r²SCAN+rVV10 predicts that Pmc2_1 ScAlN2(110)/Im-3m Fe(110) (remark: an idealized interface; this method failed its lab check) has an ion-clamped inverse interfacial capacitance C_i⁻¹ of -1.5 m²/F and an interface contribution to EOT (frozen ions) of -0.5 Å.
r²SCAN+rVV10 gives Fm-3m ZrO2(110) (distorted by relaxation)/P6_3/mmc Ti(0001) (remark: an idealized interface; this method failed its lab check) an ion-clamped inverse interfacial capacitance C_i⁻¹ of -3.5 m²/F and an interface contribution to EOT (frozen ions) of -1.2 Å.
r²SCAN+rVV10 gives Fm-3m CaF2(110)/Pnma SrRuO3(100) (remark: an idealized interface; this method failed its lab check) an ion-clamped inverse interfacial capacitance C_i⁻¹ of 8.5 m²/F and an interface contribution to EOT (frozen ions) of 2.9 Å.
r²SCAN+rVV10 predicts that Fm-3m SrF2(110)/Fm-3m Pd(110) (remark: an idealized interface; this method failed its lab check) has an ion-clamped inverse interfacial capacitance C_i⁻¹ of 1.2 m²/F and an interface contribution to EOT (frozen ions) of 0.4 Å.
r²SCAN+rVV10 predicts that R-3m YOF(01-12)/Im-3m W(111) (remark: an idealized interface; this method failed its lab check) has an ion-clamped inverse interfacial capacitance C_i⁻¹ of -0.5 m²/F and an interface contribution to EOT (frozen ions) of -0.2 Å.
r²SCAN+rVV10 gives P-1 HfZrO4(110)/Fm-3m Au(100) (remark: an idealized interface; this method failed its lab check) an ion-clamped inverse interfacial capacitance C_i⁻¹ of 1.3 m²/F and an interface contribution to EOT (frozen ions) of 0.4 Å.
r²SCAN+rVV10 predicts that Fm-3m HfO2(111) on monolayer WS2 (remark: an idealized interface; this method failed its lab check) has an ion-clamped inverse interfacial capacitance C_i⁻¹ of 11.8 m²/F and an interface contribution to EOT (frozen ions) of 4.1 Å.
r²SCAN+rVV10 predicts that Pnma YF3(010)/Im-3m Mo(110) (remark: an idealized interface; this method failed its lab check) has an ion-clamped inverse interfacial capacitance C_i⁻¹ of -0.5 m²/F and an interface contribution to EOT (frozen ions) of -0.2 Å.
r²SCAN+rVV10 gives P4_2/nmc HfO2(101)/Fm-3m Pt(111), which rearranged (remark: an idealized interface; this method failed its lab check) an ion-clamped inverse interfacial capacitance C_i⁻¹ of 0.2 m²/F and an interface contribution to EOT (frozen ions) of 0.1 Å.
r²SCAN+rVV10 gives Pnma YAlO3(100)/Fm-3m Ag(110) (remark: an idealized interface; this method failed its lab check) an ion-clamped inverse interfacial capacitance C_i⁻¹ of 2.3 m²/F and an interface contribution to EOT (frozen ions) of 0.8 Å.
r²SCAN+rVV10 predicts that Pm-3m LaAlO3(110) on Fm-3m CoSi2(110) (remark: an idealized interface; this method failed its lab check) has an ion-clamped inverse interfacial capacitance C_i⁻¹ of 0.2 m²/F and an interface contribution to EOT (frozen ions) of 0.1 Å.
r²SCAN+rVV10 predicts that P2_1 HfZrO4(10-2)/I4_1/amd Mo2N(101), which rearranged (remark: an idealized interface; this method failed its lab check) has an ion-clamped inverse interfacial capacitance C_i⁻¹ of -0.2 m²/F and an interface contribution to EOT (frozen ions) of -0.1 Å.
r²SCAN+rVV10 predicts that C2/m Al2O3(100)/P-6m2 WC(10-10) (remark: an idealized interface; this method failed its lab check) has an ion-clamped inverse interfacial capacitance C_i⁻¹ of -0.4 m²/F and an interface contribution to EOT (frozen ions) of -0.1 Å.
r²SCAN+rVV10 predicts that Fm-3m CaF2(111)/1L GaSe (remark: an idealized interface; this method failed its lab check) has an ion-clamped inverse interfacial capacitance C_i⁻¹ of 7.6 m²/F and an interface contribution to EOT (frozen ions) of 2.6 Å.
r²SCAN+rVV10 predicts that I41/amd HfSiO4(101) on P42/mnm IrO2(100) (remark: an idealized interface; this method failed its lab check) has an ion-clamped inverse interfacial capacitance C_i⁻¹ of 2.2 m²/F and an interface contribution to EOT (frozen ions) of 0.7 Å.
r²SCAN+rVV10 predicts that R-3c LaAlO3(01-12)/Fm-3m Pt(100) (remark: an idealized interface; this method failed its lab check) has an ion-clamped inverse interfacial capacitance C_i⁻¹ of 3.1 m²/F and an interface contribution to EOT (frozen ions) of 1.1 Å.